Computed values

| Formula | Space group | Method | Theoretical minimum direct energy gap [eV] | Theoretical band gap including spin-orbit coupling [eV] |
|---|---|---|---|---|
| MnNa4TeO6 | C2 | hybrid DFT (HSE06) | 2.73 | 2.67 |